{"formula": "tungsten silicide (WSi2)", "sg": "I4/mmm", "case": "free-standing wire, 2.04 nm across and running along [100],, 78 atoms per repeat, as W26Si52", "xc": "RPBE on rescaled r²SCAN geometries", "remark": "not checked against measurements", "excess energy over the bulk crystal (0 K) [eV/atom]": 0.409, "excess energy per nominal surface area (0 K) [J/m²]": 2.44}
{"formula": "ditantalum silicide (Ta2Si)", "sg": "I4/mcm", "case": "freestanding 0.39-nm-thick (101)-oriented thin film, 6 atomic layers, both faces Ta-terminated and cut 0.34 Å above the next Si layer", "xc": "DFT (r2SCAN)", "remark": "not checked against measurements", "excess energy over the bulk crystal (0 K) [eV/atom]": 1.325, "excess energy per nominal surface area (0 K) [J/m²]": 2.59}
{"formula": "palladium monosilicide (PdSi)", "sg": "Pnma", "case": "free-standing wire, 0.87 nm across and running along [010],, 14 atoms per repeat, as Pd7Si7", "xc": "PBEsol on rescaled r²SCAN geometries", "remark": "not checked against measurements", "excess energy over the bulk crystal (0 K) [eV/atom]": 0.800, "excess energy per nominal surface area (0 K) [J/m²]": 1.92}
{"formula": "titanium monoaluminide (TiAl)", "sg": "P4/mmm", "case": "freestanding 1.27-nm-thick (110)-oriented thin film, indices of the four-atom cell, 9 atomic layers, both faces Al-terminated", "xc": "DFT (r2SCAN)", "remark": "not checked against measurements", "excess energy over the bulk crystal (0 K, surplus atoms referred to Al metal) [eV/atom]": 0.214, "excess energy per nominal surface area (0 K, surplus atoms referred to Al metal) [J/m²]": 1.35}
{"formula": "zirconium disilicide (ZrSi2)", "sg": "Cmcm", "case": "freestanding 3.22-nm-thick (010)-oriented thin film, 21 atomic layers, both faces Si-terminated and cut 2.14 Å above the next Zr layer", "xc": "PBEsol on rescaled r²SCAN geometries", "remark": "not checked against measurements", "excess energy over the bulk crystal (0 K, surplus atoms referred to diamond Si) [eV/atom]": 0.121, "excess energy per nominal surface area (0 K, surplus atoms referred to diamond Si) [J/m²]": 1.89}
{"formula": "osmium (Os)", "sg": "P6_3/mmc", "case": "freestanding 3.01-nm-thick (11-20)-oriented thin film, 22 atomic layers", "xc": "PBEsol on rescaled r²SCAN geometries", "remark": "not checked against measurements", "excess energy over the bulk crystal (0 K) [eV/atom]": 0.266, "excess energy per nominal surface area (0 K) [J/m²]": 4.61}
{"formula": "Re", "sg": "P63/mmc", "case": "free-standing 0.77 nm diameter [10-10] nanowire, 15 atoms per repeat", "xc": "PBEsol on rescaled r²SCAN geometries", "remark": "not checked against measurements", "excess energy over the bulk crystal (0 K) [eV/atom]": 1.802, "excess energy per nominal surface area (0 K) [J/m²]": 3.79}
{"formula": "zirconium trialuminide (Al3Zr)", "sg": "I4/mmm", "case": "free-standing wire, 1.36 nm across and running along [110],, D023 structure, 48 atoms per repeat, as Al36Zr12", "xc": "DFT (r2SCAN)", "remark": "not checked against measurements; magnetic here, unlike the bulk, perhaps spuriously", "excess energy over the bulk crystal (0 K) [eV/atom]": 0.556, "excess energy per nominal surface area (0 K) [J/m²]": 1.77}
{"formula": "NbAs", "sg": "I41md", "case": "free-standing 1.81 nm thick (112) film, 16 atomic layers, unlike faces with the top one Nb-terminated", "xc": "RPBE on rescaled r²SCAN geometries", "remark": "not checked against measurements", "excess energy over the bulk crystal (0 K) [eV/atom]": 0.195, "excess energy per nominal surface area (0 K) [J/m²]": 1.57}
{"formula": "titanium (Ti)", "sg": "P6_3/mmc", "case": "free-standing wire, 0.58 nm across and running along [0001],, 7 atoms per repeat", "xc": "DFT (r2SCAN)", "remark": "not checked against measurements; partly reconstructed from the ideal cut; magnetic here, unlike the bulk, perhaps spuriously", "excess energy over the bulk crystal (0 K) [eV/atom]": 1.661, "excess energy per nominal surface area (0 K) [J/m²]": 2.22}
{"formula": "ScAl", "sg": "Pm-3m", "case": "freestanding 0.68-nm-thick (111)-oriented thin film, 7 atomic layers, both faces Al-terminated", "xc": "DFT (r2SCAN)", "remark": "not checked against measurements", "excess energy over the bulk crystal (0 K, surplus atoms referred to Al metal) [eV/atom]": 0.559, "excess energy per nominal surface area (0 K, surplus atoms referred to Al metal) [J/m²]": 1.59}
{"formula": "Cu2Al3", "sg": "P-3m1", "case": "free-standing 1.23 nm thick (11-20) film, 6 atomic layers", "xc": "DFT (r2SCAN)", "remark": "not checked against measurements", "excess energy over the bulk crystal (0 K) [eV/atom]": 0.159, "excess energy per nominal surface area (0 K) [J/m²]": 1.08}
{"formula": "titanium disilicide (TiSi2)", "sg": "Cmcm", "case": "freestanding 1.14-nm-thick (110)-oriented thin film, 20 atomic layers, both faces Si-terminated and cut 0.40 Å above the next Si layer", "xc": "DFT (r2SCAN)", "remark": "not checked against measurements", "excess energy over the bulk crystal (0 K, surplus atoms referred to diamond Si) [eV/atom]": 0.291, "excess energy per nominal surface area (0 K, surplus atoms referred to diamond Si) [J/m²]": 1.87}
{"formula": "Al3Ir", "sg": "P6_3/mmc", "case": "free-standing wire, 0.98 nm across and running along [0001],, 38 atoms per repeat, as Al28Ir10", "xc": "DFT (r2SCAN)", "remark": "not checked against measurements; partly reconstructed from the ideal cut; magnetic here, unlike the bulk, perhaps spuriously", "excess energy over the bulk crystal (0 K, surplus atoms referred to Ir metal) [eV/atom]": 0.623, "excess energy per nominal surface area (0 K, surplus atoms referred to Ir metal) [J/m²]": 1.60}
{"formula": "Al3Hf", "sg": "I4/mmm", "case": "freestanding 0.7-nm-thick (112)-oriented thin film, D022 structure, 3 atomic layers", "xc": "DFT (r2SCAN)", "remark": "not checked against measurements", "excess energy over the bulk crystal (0 K) [eV/atom]": 0.506, "excess energy per nominal surface area (0 K) [J/m²]": 1.68}
{"formula": "vanadium disilicide (VSi2)", "sg": "P6_222", "case": "freestanding 1.07-nm-thick (10-11)-oriented thin film, 23 atomic layers, both faces Si-terminated and cut 0.60 Å above the next Si layer", "xc": "DFT (r2SCAN)", "remark": "not checked against measurements; magnetic here, unlike the bulk, perhaps spuriously", "excess energy over the bulk crystal (0 K, surplus atoms referred to diamond Si) [eV/atom]": 0.320, "excess energy per nominal surface area (0 K, surplus atoms referred to diamond Si) [J/m²]": 2.20}